Computed values

DFT (r2SCAN) predicts that the (10-11) surface of LiMgNiZn3 (#160) has an adsorption energy of whole H2 in r2SCAN of -0.41 eV.

DFT (r2SCAN) predicts that the (100) surface of InHf4S8 (F-43m) has an adsorption energy of whole H2 in r2SCAN of -0.13 eV.